Calculated properties

At the HSE06 on r2SCAN geometries level, a Ga atom (bonded to 5 O; 2.33 Å from the defect) at interstitial H (charge -1; as a hydroxyl; nearest metals Ga at 2.3 Å, In at 2.8 Å, In at 2.9 Å, In at 3.2 Å and In at 3.3 Å) in amorphous InGaZnO4 (remark: such values missed their lab check; a learned potential made the glass; it may ionize in a larger cell; metals trap two of the electrons, and in HSE06 such forms are almost never as stable as charge +1) shows a nuclear quadrupole coupling constant C_Q of ⁷¹Ga of -13.2 MHz.